Computed values

## intermetallic PtNi₅ in Cmmm, #65
DFT-HSE06 results
mean atomic volume: 12.4 Å³/atom

## MgHg3SeTe3 in Cm
r²SCAN-L results
mean atomic volume: 34.1 Å³/atom

## HfZrNiSi₃ (hafnium zirconium nickel silicide) in Amm2, #38
DFT-PBEsol results
mean atomic volume: 15.8 Å³/atom

## intermetallic Fe₄CoNi in P2/m, #10
DFT-r2SCAN results
mean atomic volume: 11.6 Å³/atom